DFT results

Ta-substituted NbSi₂(10-12) (Si-terminated, one Si → Ta, site depth 1.9 Å) by r²SCAN+rVV10 on rescaled rev-vdW-DF2 geometries (remark: the same calculation in rev-vdW-DF2 missed its lab check on pure metals) → E_sub (Ta replacing Si, solid Ta and Si as references) 1.63 eV, segregation energy ΔE_seg referenced to a like site 4.1 Å beneath the surface (negative values favour this site) -0.19 eV